Simulation summary

Formula & Space group & Case & Theory & Result \\
\hline
Y2N & R-3m & - & GGA-PBEsol & density of states within about 0.2 eV of the Fermi level 1.063 states/eV per atom \\
SrMgPdZn & R3m & - & WC & density of states within about 0.2 eV of the Fermi level 0.503 states/eV per atom; mean Fermi velocity 6.482 10⁵ m/s \\
Zr4SnC2Sb & P-6m2 & - & GGA-PBEsol & density of states within about 0.2 eV of the Fermi level 0.483 states/eV per atom; shear modulus (Hill average) 71.80 GPa; Young's modulus (Hill average) 184.2 GPa; elastic constant C11 205.1 GPa; elastic constant C12 99.89 GPa; elastic constant C13 105.0 GPa \\
Ti2Sn & P-62m & - & GGA-PBEsol & density of states within about 0.2 eV of the Fermi level 1.184 states/eV per atom; Drude plasma energy (mean over directions) 2.202 eV; Drude plasma energy (in the basal plane) 2.378 eV; Drude plasma energy (along c) 1.800 eV; resistivity times mean free path, ρλ (mean over directions) 19.45 10⁻¹⁶ Ω m²; resistivity times mean free path, ρλ (in the basal plane) 17.43 10⁻¹⁶ Ω m² \\
BaRuAs & P4/nmm & +2% biaxial strain parallel to (001) & OFR2 & density of states within about 0.2 eV of the Fermi level 0.671 states/eV per atom; energy relative to the unstrained cell 8.143 meV/atom; mean in-plane stress, positive in tension 2.401 GPa \\
AlBNP & Pmm2 & - & HISS & density of states within about 0.2 eV of the Fermi level 0.136 states/eV per atom \\
Zr3Pd2Zn & P4mm & - & r2SCAN meta-GGA & density of states within about 0.2 eV of the Fermi level 0.780 states/eV per atom; Drude plasma energy (mean over directions) 3.080 eV; Drude plasma energy (in the basal plane) 3.472 eV; Drude plasma energy (along c) 2.085 eV; resistivity times mean free path, ρλ (mean over directions) 17.39 10⁻¹⁶ Ω m²; resistivity times mean free path, ρλ (in the basal plane) 13.29 10⁻¹⁶ Ω m² \\
chromium nitride (CrN) & P-6m2 & - & WC & density of states within about 0.2 eV of the Fermi level 0.669 states/eV per atom; mean Fermi velocity 3.481 10⁵ m/s \\
W3VCN & Imm2 & - & HSE12s & density of states within about 0.2 eV of the Fermi level 0.248 states/eV per atom \\
MgRuSn & Pmmm & at the lattice parameters of MgRuGa & SCAN & density of states within about 0.2 eV of the Fermi level 0.354 states/eV per atom; mean Fermi velocity 8.246 10⁵ m/s \\
Hf2V3Pt & R-3m & uniaxial strain ε = +0.75% along [0001] & HSE06 hybrid DFT & density of states within about 0.2 eV of the Fermi level 0.602 states/eV per atom; energy relative to the unstrained cell 0.680 meV/atom; uniaxial stress, positive in tension 1.897 GPa \\
V3IrPt2 & C2/m & - & DFT-LDA & density of states within about 0.2 eV of the Fermi level 0.761 states/eV per atom \\